amorphous HfO2 with 6.7 OH per nm², reaction Hf(NEtMe)4 → HfC12H32N4(H)* (in which the surface's O-H bond parts, with what it took from the surface in brackets; Hf(NEtMe)4 = tetrakis(ethylmethylamido)hafnium) at a full inhibitor layer of aniline (bound by aniline + OH* → C6H6N* + H2O; 4.2 per nm²), less one molecule per cell,, 1.19 nm² cell, gas at 10 Pa; transition-state theory on rev-vdW-DF2//r2SCAN+rVV10 (remark: not checked against measurements; crowded by its periodic images; one patch of a glass that a learned potential made; with estimated vibrations); Arrhenius activation energy at 250 °C, relative to the adsorbed state: 0.22 eV; log k (base 10, k in s⁻¹) for the surface reaction from the adsorbed state at 250 °C: 8.9; log10 of the one-way (forward) rate per site in s⁻¹ at 250 °C, with no reverse reaction: -0.9
CH$_2$C(O)CHCCH* → CH$_2$C(O)CHC* + CH* on Mo(110); r2SCAN+rVV10//rev-vdW-DF2 (remark: not checked against measurements); reaction energy for separately adsorbed reactants and products: -0.41 eV